Computed values

Q: What does rev-vdW-DF2 give for Cu2MoSe4 in P-42m?
A: The m$_e$* is 0.96 m_e.

Q: What does DFT-LDA give for an atomically thin sheet of SnTeS$_4$ in Pmn2$_1$ (4-layer-thick film) (remark: doubtful)?
A: The m$_e$* is 0.47 m_e.

Q: What does TPSS give for LaFI$_2$ in P6$_3$/mmc?
A: The m$_e$* is 1.11 m_e.

Task: estimate the DFT (PBEsol) result for a sheet of ZrSHCl in R3m (2 layers).
Answer: m$_e$* 3.18 m_e

Q: What does r²SCAN+D3(BJ) give for ZnSbI in Cmcm?
A: The m$_e$* is 0.19 m_e.

Q: What does DFT (PBEsol) give for MgZnGa$_2$Al$_2$O$_8$ in Imm2?
A: The m$_e$* is 0.30 m_e.

Q: What does r2SCAN meta-GGA give for BaPb$_4$Te$_4$S in Immm?
A: The m$_e$* is 0.19 m_e.

Q: What does r²SCAN+D3(BJ)-ATM+SOC give for an atomically thin sheet of CaMgSbI in R$\bar{3}$m (number of layers: 1)?
A: The m$_e$* is 0.27 m_e.